Calculated properties

According to HSE06 hybrid DFT, Mg2CdHgSe4 (Cm) has a reciprocal of the direction-averaged inverse hole effective mass of 0.321 mₑ and a mixing enthalpy with respect to R3m Cd₃HgSe₄ and R3m Mg₃HgSe₄ of 1.302 meV atom⁻¹. According to TASK, MgGa₂Se₃Te (C2) has a reciprocal of the direction-averaged inverse hole effective mass of 0.504 mₑ. According to DFT-LDA, Bi₆SeS₅Te₃ (Cm) has a reciprocal of the direction-averaged inverse hole effective mass of 1.272 mₑ. At the MS-PBEl level, RbSr₂BiO₅ (Immm) (remark: doubtful) shows a reciprocal of the direction-averaged inverse hole effective mass of 2.762 mₑ. At the r2SCAN+rVV10 level, Fr₄RbBr₅ (Immm) (remark: doubtful) shows a reciprocal of the direction-averaged inverse hole effective mass of 1.549 mₑ. At the DFT-LDA level, AuI (aurous iodide) (C2/m) (remark: doubtful) shows a reciprocal of the direction-averaged inverse hole effective mass of 0.571 mₑ. At the r2SCAN+D3(BJ) level, In₄Se₅S₃ (Cm) (remark: doubtful) shows a reciprocal of the direction-averaged inverse hole effective mass of 0.572 mₑ. According to HISS+SOC, Ba₂MgB₂S₆ (C2/m) (remark: doubtful) has a reciprocal of the direction-averaged inverse hole effective mass of 0.759 mₑ.